Simulation summary

Cr$_{2}$ErSi$_{2}$ (I4/mmm)
functional: r2SCAN
unscreened free-electron (Drude) plasma energy: 3.11 eV
minimum unscreened plasma energy over polarizations: 2.66 eV
lowest bulk plasmon energy: 17.66 eV
percentage of solar radiation absorbed by an opaque slab: 51 %
T$_{lum}$ (film thickness 10 nm): 24 %
spectral extent of optical hyperbolicity: 0.00 eV

Sn$_{2}$InAuBa (Imm2)
functional: r2SCAN
unscreened free-electron (Drude) plasma energy: 4.17 eV
minimum unscreened plasma energy over polarizations: 3.39 eV
lowest bulk plasmon energy: 10.92 eV
percentage of solar radiation absorbed by an opaque slab: 40 %
T$_{lum}$ (film thickness 10 nm): 20 %
spectral extent of optical hyperbolicity: 0.00 eV

Ti3CuZn2 (P4/mmm)
functional: r2SCAN
unscreened free-electron (Drude) plasma energy: 4.50 eV
minimum unscreened plasma energy over polarizations: 3.63 eV
lowest bulk plasmon energy: 14.86 eV
percentage of solar radiation absorbed by an opaque slab: 43 %
T$_{lum}$ (film thickness 10 nm): 27 %
spectral extent of optical hyperbolicity: 0.00 eV

LaYGa6 (P4/mmm)
functional: r2SCAN
unscreened free-electron (Drude) plasma energy: 6.23 eV
lowest bulk plasmon energy: 13.77 eV
LSPR quality factor −ε′/ε″ (λ = 633 nm): 0.55
percentage of solar radiation absorbed by an opaque slab: 27 %
T$_{lum}$ (film thickness 10 nm): 14 %
spectral extent of optical hyperbolicity: 0.00 eV

ZnAuPtTi (F-43m)
functional: r2SCAN
unscreened free-electron (Drude) plasma energy: 5.02 eV
lowest bulk plasmon energy: 12.37 eV
percentage of solar radiation absorbed by an opaque slab: 42 %
T$_{lum}$ (film thickness 10 nm): 30 %
mean imaginary dielectric constant ε₂ due to interband transitions at wavelengths of 800 to 2500 nm: 36

ZrHfN (P3m1)
functional: r2SCAN
unscreened free-electron (Drude) plasma energy: 3.92 eV
minimum unscreened plasma energy over polarizations: 3.83 eV
lowest bulk plasmon energy: 16.36 eV
percentage of solar radiation absorbed by an opaque slab: 51 %
T$_{lum}$ (film thickness 10 nm): 30 %
spectral extent of optical hyperbolicity: 0.00 eV

CuPtNb$_{6}$ (Pm-3)
functional: r2SCAN
unscreened free-electron (Drude) plasma energy: 3.50 eV
lowest bulk plasmon energy: 16.65 eV
LSPR quality factor −ε′/ε″ (λ = 633 nm): 0.25
percentage of solar radiation absorbed by an opaque slab: 31 %
T$_{lum}$ (film thickness 10 nm): 14 %
mean imaginary dielectric constant ε₂ due to interband transitions at wavelengths of 800 to 2500 nm: 73

Y$_{4}$P$_{3}$Te (P6$_{3}$/mmc)
functional: r2SCAN
unscreened free-electron (Drude) plasma energy: 2.76 eV
minimum unscreened plasma energy over polarizations: 0.49 eV
lowest bulk plasmon energy: 16.31 eV
interband threshold energy E$_{ib}$: 0.53 eV
percentage of solar radiation absorbed by an opaque slab: 63 %
T$_{lum}$ (film thickness 10 nm): 50 %

Sn$_{2}$Ir$_{2}$Sr (I4/mmm)
functional: r2SCAN
unscreened free-electron (Drude) plasma energy: 4.93 eV
minimum unscreened plasma energy over polarizations: 4.71 eV
lowest bulk plasmon energy: 14.50 eV
percentage of solar radiation absorbed by an opaque slab: 43 %
T$_{lum}$ (film thickness 10 nm): 28 %
spectral extent of optical hyperbolicity: 0.00 eV

Rh$_{5}$Nb$_{2}$Zr (Pbam)
functional: r2SCAN
unscreened free-electron (Drude) plasma energy: 3.04 eV
minimum unscreened plasma energy over polarizations: 2.67 eV
lowest bulk plasmon energy: 10.53 eV
percentage of solar radiation absorbed by an opaque slab: 39 %
T$_{lum}$ (film thickness 10 nm): 15 %
spectral extent of optical hyperbolicity: 0.00 eV

Sr2NiIrGa4 (Amm2)
functional: r2SCAN
unscreened free-electron (Drude) plasma energy: 3.90 eV
minimum unscreened plasma energy over polarizations: 2.79 eV
lowest bulk plasmon energy: 12.95 eV
LSPR quality factor −ε′/ε″ (λ = 633 nm): 0.66
percentage of solar radiation absorbed by an opaque slab: 41 %
T$_{lum}$ (film thickness 10 nm): 42 %

Ga$_{2}$ZnMgSc$_{4}$ (R-3m)
functional: r2SCAN
unscreened free-electron (Drude) plasma energy: 2.70 eV
minimum unscreened plasma energy over polarizations: 2.59 eV
lowest bulk plasmon energy: 13.73 eV
percentage of solar radiation absorbed by an opaque slab: 46 %
T$_{lum}$ (film thickness 10 nm): 22 %
spectral extent of optical hyperbolicity: 0.00 eV

La$_{3}$CO$_{2}$ (P-3m1)
functional: r2SCAN
unscreened free-electron (Drude) plasma energy: 3.61 eV
minimum unscreened plasma energy over polarizations: 3.01 eV
lowest bulk plasmon energy: 10.91 eV
percentage of solar radiation absorbed by an opaque slab: 64 %
T$_{lum}$ (film thickness 10 nm): 67 %
spectral extent of optical hyperbolicity: 0.00 eV

NiRuCuGe (F-43m)
functional: r2SCAN
unscreened free-electron (Drude) plasma energy: 4.93 eV
lowest bulk plasmon energy: 8.38 eV
LSPR quality factor −ε′/ε″ (λ = 633 nm): 0.11
percentage of solar radiation absorbed by an opaque slab: 43 %
T$_{lum}$ (film thickness 10 nm): 29 %
mean imaginary dielectric constant ε₂ due to interband transitions at wavelengths of 800 to 2500 nm: 33

CaAu2Ga (R-3m)
functional: r2SCAN
unscreened free-electron (Drude) plasma energy: 6.85 eV
minimum unscreened plasma energy over polarizations: 4.49 eV
lowest bulk plasmon energy: 2.98 eV
optical transparency window width ΔE above the plasmon: 0.00 eV
LSPR quality factor −ε′/ε″ (λ = 633 nm): 1.7
percentage of solar radiation absorbed by an opaque slab: 29 %

IrTaB$_{3}$ (Cmcm)
functional: r2SCAN
unscreened free-electron (Drude) plasma energy: 4.72 eV
minimum unscreened plasma energy over polarizations: 3.49 eV
percentage of solar radiation absorbed by an opaque slab: 42 %
T$_{lum}$ (film thickness 10 nm): 23 %
spectral extent of optical hyperbolicity: 0.00 eV
mean imaginary dielectric constant ε₂ due to interband transitions at wavelengths of 800 to 2500 nm: 38